DFT results

| Compound | Space group | Method | Crystallographic density D_x [g/cm3] | Formation energy ΔE_cp relative to the most competing phases [meV/atom] | Atomization energy per atom [eV atom⁻¹] |
|---|---|---|---|---|---|
| MgCrO4 | Cmcm | r2SCAN+rVV10 | 3.28 | -100 | 5.14 |